First-principles data

hydroxylated rutile SnO2(110), 4.7 OH_t and 4.7 OH_b per nm², Ga atom (in C2H6Ga; bonded to 2 C, and to 2 O of the surface) of the adsorbed product of the step O-H* + GaMe3 → O-GaMe2* + CH4, θ = 0.78 nm⁻²; PBEsol ΔSCF on r2SCAN+rVV10 geometries (remark: its lab check passed, but had no case like this; its calibration, in a metal, may not carry over; the product may have lower forms); Ga 2p3/2 binding energy (referenced to the vacuum level of the adsorbate-free surface, calibrated to one measured line) 1122.07 eV
a-InGaZnO4 with OH coverage of 6.9 nm⁻², surface Ga atom (bonded to 4 O, and to N of the adsorbate; 1.0 Å below the adsorbate-free surface's top heavy atom) beside the adsorbed product of the step O-Zr(NMe2)3* + H2O → O-Zr(NMe2)2(OH)* + HNMe2 (earlier: Zr(NMe2)4 binds at O-H and loses NMe2 as HNMe2), θ = 0.86 nm⁻²; HSE06 ΔSCF on r2SCAN+rVV10 geometries (remark: its lab check passed, but had no case like this; one small patch, and a learned potential made the glass; the surface is metastable, as it has a lower form; its calibration, in a metal, may not carry over; the product may have lower forms); Ga 2p3/2 binding energy (referenced to the vacuum level of the adsorbate-free surface, calibrated to one measured line) 1121.93 eV
clean (111) surface of rhodium, Ga atom (bonded to 3 Cl, and to Rh of the surface) of intact adsorbed GaCl3, θ = 1.01 nm⁻²; RPBE ΔSCF on r2SCAN+rVV10 geometries (remark: its lab check passed, but had no case like this; its calibration, in a metal, may not carry over; at best metastable, as a reacted form is lower); E_B(Ga 2p3/2) (E_F = 0, calibrated to one experimental line) 1116.70 eV
bare β-Ga2O3(010), surface Ga atom (bonded to 3 O, and to F of the adsorbate; 0.1 Å below the adsorbate-free surface's top heavy atom; one of 3 alike) beside reacted NF3 (split into NO (with O from the slab, with no bond to the surface) and 3 × F (on Ga)), coverage 0.73 per nm²; PBEsol ΔSCF on r2SCAN+rVV10 geometries (remark: its lab check passed, but had no case like this; the surface is metastable, as it has a lower form; its calibration, in a metal, may not carry over; other products may be lower); Ga 2p3/2 binding energy (referenced to the vacuum level of the adsorbate-free surface, calibrated to one measured line) 1123.28 eV
clean (0001) surface of cobalt, Ga atom (bonded to 3 C, and to 3 Co of the surface) of intact adsorbed GaEt3, θ = 1.19 nm⁻²; PBEsol ΔSCF on r2SCAN+rVV10 geometries (remark: its lab check passed, but had no case like this; its calibration, in a metal, may not carry over; at best metastable, as a reacted form is lower); E_B(Ga 2p3/2) (E_F = 0, calibrated to one experimental line) 1115.59 eV
(10-10) surface of AlN with one NH2 group bound to each outermost aluminum atom and one hydrogen atom to each outermost nitrogen atom, Ga atom (bonded to 3 C, and to N of the surface) of intact adsorbed GaMe3, θ = 1.08 nm⁻²; PBEsol ΔSCF on r2SCAN+rVV10 geometries (remark: its lab check passed, but had no case like this; its calibration, in a metal, may not carry over); Ga 2p3/2 binding energy (referenced to the vacuum level of the adsorbate-free surface, calibrated to one measured line) 1120.10 eV
GaN(10-10), with one NH2 on each top Ga and one H on each top N, Ga atom (in C2H6Ga; bonded to 2 C, and to 2 N of the surface) of the adsorbed product of the step N-H* + GaMe3 → N-GaMe2* + CH4, coverage 1.01 per nm²; PBEsol ΔSCF on r2SCAN+rVV10 geometries (remark: its lab check passed, but had no case like this; its calibration, in a metal, may not carry over; the product may have lower forms); Ga 2p3/2 binding energy (referenced to the vacuum level of the adsorbate-free surface, calibrated to one measured line) 1120.81 eV
bare GaAs (110) substrate, Ga atom (bonded to 3 C, and to As of the surface) of intact adsorbed GaEt3, θ = 0.74 nm⁻²; PBEsol ΔSCF on r2SCAN+rVV10 geometries (remark: its lab check passed, but had no case like this; its calibration, in a metal, may not carry over; at best metastable, as a reacted form is lower); Ga 2p3/2 binding energy (referenced to the vacuum level of the adsorbate-free surface, calibrated to one measured line) 1120.75 eV